Calculated properties

Q: What does PBEsol give for Mg5O6Zn in #123 (+3% biaxial strain in the (001) plane, other dimensions held)?
A: The energy relative to the unstrained structure is 17.82 meV/atom and the direction-averaged in-plane stress σ_ip (positive for tension) is 9.666 GPa.

Q: What does r2SCAN give for ordered AgAlS0.5Te0.5Se in #5 (+0.5% biaxial strain in the (001) plane)?
A: The energy relative to the unstrained structure is 0.284 meV/atom and the direction-averaged in-plane stress σ_ip (positive for tension) is 0.356 GPa.

Task: estimate the optB88-vdW result for AlAs (-1.5% uniaxial strain along [110]).
Answer: energy relative to the unstrained structure 1.818 meV/atom and σ (uniaxial, tension positive) -1.647 GPa

Task: estimate the r2SCAN result for PoO2 in Fm-3m (+3% biaxial strain in the (001) plane).
Answer: energy relative to the unstrained structure 28.87 meV/atom and direction-averaged in-plane stress σ_ip (positive for tension) 10.94 GPa

Task: estimate the PBEsol+D3 result for ordered Cd0.2Mg0.6Zn0.2S0.4Te0.6 in #8 (-1.6% biaxial strain in the (001) plane).
Answer: energy relative to the unstrained structure 2.335 meV/atom and direction-averaged in-plane stress σ_ip (positive for tension) -0.880 GPa

Task: estimate the optB88-vdW result for As2Ca2Sr in #164 (-2.4% biaxial strain in the (0001) plane).
Answer: energy relative to the unstrained structure 8.375 meV/atom and direction-averaged in-plane stress σ_ip (positive for tension) -1.900 GPa

Task: estimate the GFN1-xTB (tight binding) result for Ga3AlP2As2 in R3m (+3% biaxial strain in the (11-20) plane, other dimensions held).
Answer: energy relative to the unstrained structure 18.16 meV/atom and direction-averaged in-plane stress σ_ip (positive for tension) 3.971 GPa

Q: What does r²SCAN+D3(BJ) give for H2NNa in #113 (-1% biaxial strain in the (001) plane)?
A: The energy relative to the unstrained structure is 0.375 meV/atom and the direction-averaged in-plane stress σ_ip (positive for tension) is -0.648 GPa.

Task: estimate the PBEsol result for Ra2LaSbO6 in R-3 (+0.75% uniaxial strain along [11-20]).
Answer: energy relative to the unstrained structure 0.397 meV/atom and σ (uniaxial, tension positive) 1.014 GPa

Q: What does SevenNet-0 (machine-learned potential) give for Co2Ni3Ag in P4/mmm (+1.5% biaxial strain in the (001) plane)?
A: The energy relative to the unstrained structure is 2.471 meV/atom and the direction-averaged in-plane stress σ_ip (positive for tension) is 2.051 GPa.

Q: What does CHGNet 0.3.0 (machine-learned potential) give for CdS2Sn in #12 (+2.4% biaxial strain in the (001) plane)?
A: The energy relative to the unstrained structure is 3.454 meV/atom and the direction-averaged in-plane stress σ_ip (positive for tension) is 0.734 GPa.

Task: estimate the r2SCAN result for MgO6Ta2 in #136 (-3% biaxial strain in the (001) plane).
Answer: energy relative to the unstrained structure 23.88 meV/atom and direction-averaged in-plane stress σ_ip (positive for tension) -11.51 GPa

Q: What does PBEsol give for Br5In2K3 in #139 (+3.38% shear strain between [110] and [001])?
A: The energy relative to the unstrained structure is 0.453 meV/atom and the shear component of the stress tensor is 0.125 GPa.

Task: estimate the Stillinger-Weber (force field) result for S2Se4TeZn7 in #8 (+1.8% shear strain between [001] and [010]).
Answer: energy relative to the unstrained structure 0.893 meV/atom and shear component of the stress tensor 0.701 GPa

Task: estimate the PBEsol result for AsHgI3Zn2 in #6 (+0.8% biaxial strain in the (010) plane).
Answer: energy relative to the unstrained structure 0.455 meV/atom and direction-averaged in-plane stress σ_ip (positive for tension) 0.268 GPa

Task: estimate the r2SCAN result for KCuO in I4/mmm (-3% biaxial strain in the (001) plane).
Answer: energy relative to the unstrained structure 10.06 meV/atom and direction-averaged in-plane stress σ_ip (positive for tension) -2.905 GPa

Q: What does PBEsol give for Ru2SiZr in #225 (-3% uniaxial strain along [001], other dimensions held)?
A: The energy relative to the unstrained structure is 18.74 meV/atom and the σ (uniaxial, tension positive) is -14.25 GPa.

Task: estimate the MACE-MPA-0 (machine-learned potential) result for Sc3Pd2Ni in P4/mmm (-1% uniaxial strain along [110]).
Answer: energy relative to the unstrained structure 0.571 meV/atom and σ (uniaxial, tension positive) -1.041 GPa

Q: What does PET-OMat-S (machine-learned potential) give for Li2O3Sn in #65 (+1.2% uniaxial strain along [100])?
A: The energy relative to the unstrained structure is 0.979 meV/atom and the σ (uniaxial, tension positive) is 2.395 GPa.

Q: What does PET-OMat-S (machine-learned potential) give for AgGaGeSe4 in #82 (-1.2% uniaxial strain along [100])?
A: The energy relative to the unstrained structure is 0.307 meV/atom and the σ (uniaxial, tension positive) is -0.331 GPa.

Task: estimate the r2SCAN result for AsB3N2 in #119 (-2.4% uniaxial strain along [001]).
Answer: energy relative to the unstrained structure 7.339 meV/atom and σ (uniaxial, tension positive) -11.57 GPa

Q: What does GFN1-xTB (tight binding) give for Be4CdTe5 in #119 (+0.8% uniaxial strain along [001])?
A: The energy relative to the unstrained structure is 0.393 meV/atom and the σ (uniaxial, tension positive) is 0.669 GPa.

Q: What does MS0 give for AlB3GaN5 in #160 (+1.5% biaxial strain in the (0001) plane, other dimensions held)?
A: The energy relative to the unstrained structure is 5.841 meV/atom and the direction-averaged in-plane stress σ_ip (positive for tension) is 9.091 GPa.

Task: estimate the r2SCAN result for ordered SnGe1.5Si0.5N4 in #160 (-1.5% uniaxial strain along [0001]).
Answer: energy relative to the unstrained structure 3.311 meV/atom and σ (uniaxial, tension positive) -6.630 GPa